First-principles data

1. TiHf2NbO8 [Pmm2], Zr substituting for Hf (site 2 of 2), 1 in 4: PBEsol+DMFT largest lasting moment of a d shell in the paramagnet 0.114 μB, largest instantaneous moment of a d shell 1.429 μB
2. FeCoSn4 [I422], neutral Co vacancy, 24-atom cell: PBEsol+DMFT largest lasting moment of a d shell in the paramagnet 1.569 μB, largest instantaneous moment of a d shell 2.179 μB
3. NiFeCaSi₂ [I4̄m2, #119], (1 0 0) surface, 5.8 Å thick: PBEsol+DMFT largest lasting moment of a d shell in the paramagnet 1.562 μB, largest instantaneous moment of a d shell 2.113 μB, mass enhancement of the quasiparticles 3.309
4. AlNiCoRh [I4̄m2, #119]: PBEsol+DMFT largest lasting moment of a d shell in the paramagnet 0.982 μB, largest instantaneous moment of a d shell 1.629 μB
5. Ni₅Pt [P4/mmm, #123], (1 1 0) surface, 3.6 Å thick: PBEsol+DMFT largest lasting moment of a d shell in the paramagnet 0.675 μB, largest instantaneous moment of a d shell 1.054 μB, mass enhancement of the quasiparticles 4.140
6. Al₂Ti [Pmmn, #59], (0 0 1) surface, 8.4 Å thick: PBEsol+DMFT largest lasting moment of a d shell in the paramagnet 0.194 μB, largest instantaneous moment of a d shell 1.667 μB, mass enhancement of the quasiparticles 1.122
7. MnCa₂O₃ [Immm, #71]: PBEsol+DMFT largest lasting moment of a d shell in the paramagnet 4.862 μB, largest instantaneous moment of a d shell 4.875 μB
8. Cu₈Cr [I4/mmm, #139], (1 0 0) surface, 7.6 Å thick: PBEsol+DMFT largest lasting moment of a d shell in the paramagnet 4.135 μB, largest instantaneous moment of a d shell 4.244 μB
9. gamma2-Al₈Mn₅ [R3m, #160]: PBEsol+DMFT largest lasting moment of a d shell in the paramagnet 2.315 μB, largest instantaneous moment of a d shell 2.853 μB
10. TaFeTe₃ [P2₁/m, #11], atomically thin sheet, 1-layer-thick film: PBEsol+DMFT largest lasting moment of a d shell in the paramagnet 1.872 μB, largest instantaneous moment of a d shell 2.338 μB
11. beta-Ga₂Se₃ [Cc, #9], Ni at the Ga position (site 2 of 2), with 8.33% nickel: PBEsol+DMFT largest lasting moment of a d shell in the paramagnet 0.675 μB, largest instantaneous moment of a d shell 1.079 μB
12. MnCoGe [P63/mmc], Mg substituting for Co, 1 in 12: PBEsol+DMFT largest lasting moment of a d shell in the paramagnet 2.782 μB, largest instantaneous moment of a d shell 3.117 μB
13. Co₃B₂O₆ [Pnnm, #58], Fe at the Co position (site 1 of 2), 1/12 substitution: PBEsol+DMFT (remark: not the ground state) largest lasting moment of a d shell in the paramagnet 3.864 μB, largest instantaneous moment of a d shell 3.884 μB
14. 1T-NbS₂: PBEsol+DMFT largest lasting moment of a d shell in the paramagnet 0.173 μB, largest instantaneous moment of a d shell 1.675 μB, mass enhancement of the quasiparticles 1.115
15. infinite-layer CuSrO₂: PBEsol+DMFT largest lasting moment of a d shell in the paramagnet 0.166 μB, largest instantaneous moment of a d shell 0.750 μB
16. NiSe2 [P-3m1], sheet, 3 layers: PBEsol+DMFT largest lasting moment of a d shell in the paramagnet 0.102 μB, largest instantaneous moment of a d shell 1.089 μB, mass enhancement of the quasiparticles 1.142
17. PdRhFe [P4/nmm, #129]: PBEsol+DMFT largest lasting moment of a d shell in the paramagnet 2.577 μB, largest instantaneous moment of a d shell 2.825 μB
18. Ba4CrCuF12 [C2/m]: PBEsol+DMFT largest lasting moment of a d shell in the paramagnet 2.923 μB, largest instantaneous moment of a d shell 3.002 μB
19. GaCrTaC [P6̄m2, #187], neutral interstitial H atom, cell size N_atoms = 32: PBEsol+DMFT largest lasting moment of a d shell in the paramagnet 0.793 μB, largest instantaneous moment of a d shell 2.115 μB
20. Al₅Pt₄Rh [P4/m, #83]: PBEsol+DMFT largest lasting moment of a d shell in the paramagnet 0.073 μB, largest instantaneous moment of a d shell 1.109 μB
21. FePt9Ga2 [P4/mmm], Zn substituting for Ga, 1 in 8: PBEsol+DMFT (remark: not the ground state) largest lasting moment of a d shell in the paramagnet 2.961 μB, largest instantaneous moment of a d shell 3.091 μB
22. PdPtGe [I-4m2], Co substituting for Pt, 25% Co: PBEsol+DMFT largest lasting moment of a d shell in the paramagnet 0.170 μB, largest instantaneous moment of a d shell 1.420 μB
23. FeAsSe [P2₁/c, #14]: PBEsol+DMFT largest lasting moment of a d shell in the paramagnet 0.000 μB, largest instantaneous moment of a d shell 1.598 μB
24. Al₄CuMn₃ [P4/mmm, #123], Zn at the Mn position (site 2 of 2), 1/12 substitution: PBEsol+DMFT largest lasting moment of a d shell in the paramagnet 2.283 μB, largest instantaneous moment of a d shell 2.766 μB
25. CrCo4 [I4/m], (110) surface, 7.7 Å film: PBEsol+DMFT largest lasting moment of a d shell in the paramagnet 1.036 μB, largest instantaneous moment of a d shell 2.191 μB, mass enhancement of the quasiparticles 2.159
26. RuTi₃ [Fm3̄m, #225], (1 1 0) surface, 4.4 Å thick: PBEsol+DMFT largest lasting moment of a d shell in the paramagnet 0.878 μB, largest instantaneous moment of a d shell 1.840 μB, mass enhancement of the quasiparticles 1.544
27. VO [P4/nmm, #129], (0 0 1) surface, 17.9 Å thick: PBEsol+DMFT largest lasting moment of a d shell in the paramagnet 1.021 μB, largest instantaneous moment of a d shell 2.034 μB, mass enhancement of the quasiparticles 1.890
28. NiZrGe [P4/nmm, #129]: PBEsol+DMFT largest lasting moment of a d shell in the paramagnet 0.117 μB, largest instantaneous moment of a d shell 1.006 μB
29. CoNb [Pmma, #51]: PBEsol+DMFT largest lasting moment of a d shell in the paramagnet 0.258 μB, largest instantaneous moment of a d shell 1.745 μB, mass enhancement of the quasiparticles 1.363
30. V₅Se₄ [I4/m, #87]: PBEsol+DMFT largest lasting moment of a d shell in the paramagnet 0.386 μB, largest instantaneous moment of a d shell 1.938 μB, mass enhancement of the quasiparticles 1.419
31. AlMnLa₃S₇ [P6₃, #173], Y at the La position, 1/6 substitution: PBEsol+DMFT (remark: not the ground state) largest lasting moment of a d shell in the paramagnet 4.698 μB, largest instantaneous moment of a d shell 4.730 μB
32. IrRuO₄ [Cmmm, #65], F at the O position (next to 2 Ir and 1 Ru), 1/16 substitution: PBEsol+DMFT largest lasting moment of a d shell in the paramagnet 0.480 μB, largest instantaneous moment of a d shell 1.523 μB